DFT results

CdI2-type SiS₂, molybdenum dopant on a silicon site, substitution level 1/9 | r²SCAN+rVV10 | net spin magnetisation per cell: 2 μB | highest spin magnetic moment among all atomic sites: 1.381 μB
half-Heusler VCoGe, phosphorus dopant on a germanium site, substitution level 1/8 | BEEF-vdW (remark: doubtful: the moment doesn't fit the electron count, so bands are partly filled on this k-mesh) | net spin magnetisation per cell: 0.719 μB | highest spin magnetic moment among all atomic sites: 0.454 μB
BaRhSbO₆ [P312], platinum dopant on a rhodium site, substitution level 1/6 | Hartree-Fock | net spin magnetisation per cell: 11 μB
Ca4Al6O13 [I-43m], In substituting for Ca, 1 in 8 | AM05 | net spin magnetisation per cell: 1 μB | highest spin magnetic moment among all atomic sites: 0.400 μB